Simulation summary

We ran PBEsol+DMFT on InFeRh4Al2 [P4/mmm] (remark: not the ground state) and found that its largest local d moment surviving at long times in the paramagnet is 2.987 μB and its largest instantaneous d-shell magnetic moment is 3.109 μB.
We ran DFT (r2SCAN) on the Mn-Pd-Co compound MnPd2Co3 [C2/m, #12] and found that its crystal density is 9.359 g/cm³, its mean distance to the closest neighbouring atom is 2.624 angstrom, its a-axis length is 8.430 angstrom, its lattice constant b is 3.744 angstrom, its c-axis length is 5.274 angstrom and its conventional unit cell angle β is 108.6 °.
When InAl4AsSb4 [Imm2, #44] is calculated with mBJ, the computed minimum direct band gap is 1.565 eV.
When the Ta-Ni-Cu compound Ta3Ni4Cu [Pmmm, #47] is calculated with MACE-MPA-0 (machine-learned potential), the ΔHf is -0.11 eV atom⁻¹.
When Sc4Te3Se [Cmmm, #65] (under uniaxial strain of -2.4% in the [100] direction) is calculated with DFT (LDA), the mean density of states in a window of roughly ±0.2 eV centred on EF is 0.644 states/eV per atom.
When WFe4 [I4/m] is calculated with PET-OMat-S (machine-learned potential), the Hill-averaged shear modulus GH is 79.46 GPa, the modulus of elasticity (Hill average) is 200.6 GPa, the single-crystal elastic constant C11 is 219.3 GPa, the single-crystal elastic constant C12 is 82.35 GPa, the single-crystal elastic constant C13 is 117.7 GPa and the single-crystal elastic constant C33 is 191.3 GPa.
We ran vdW-DF-cx on CaPb2Hf3O9 [Cmmm] (at 3 GPa) (remark: doubtful) and found that its hole effective mass (harmonic mean over directions) is 1.605 m_0.
We ran PBEsol+SOC on Ca2LaRuO6 [P-1] and found that its highest spin magnetic moment among all atomic sites is 1.959 μB and its maximum absolute site-resolved orbital moment m_orb is 0.030 μB.
When Pd4Cd5 [C2/m] is calculated with DFT (r2SCAN), the crystal density is 10.43 g/cm³, the mean distance to the closest neighbouring atom is 2.843 angstrom, the a-axis length is 9.202 angstrom, the lattice constant b is 4.083 angstrom, the c-axis length is 8.803 angstrom and the conventional unit cell angle β is 107.9 °.
When Sr4TaNbN2O6 [Amm2, #38] is calculated with DFT (r2SCAN), the ΔHf is -2.79 eV atom⁻¹.
We ran DFT (r2SCAN) on Ag7Cu [C2/m] and found that its mean density of states in a window of roughly ±0.2 eV centred on EF is 0.244 states/eV per atom.
When the Ba-Ga-Sn compound Ba3Ga4Sn2 [C2/m, #12] is calculated with DFT (r2SCAN), the ΔHf is -0.66 eV atom⁻¹.
We ran SevenNet-0 (machine-learned potential) on MnInAsSe [R3m, #160] (remark: not the ground state; without LO-TO splitting) and found that its highest phonon wavenumber at q = 0 (without LO–TO splitting) is 200 cm^-1.
We ran hybrid DFT (HSE06) on Pb3S2Se [C2/c] and found that its computed minimum direct band gap is 0.743 eV.
When gold tantalum bromide (AuTaBr6) [R-3, #148] is calculated with DFT-PBEsol, the electron band mass is 0.89 m_0.
We ran MACE-MPA-0 (machine-learned potential) on Al8SiCN4S2 [Amm2, #38] (under uniaxial strain of -1.5% in the [100] direction) and found that its energy difference ΔE with respect to the unstrained lattice is 1.324 meV atom⁻¹ and its uniaxial normal stress (compression negative) is -2.030 GPa.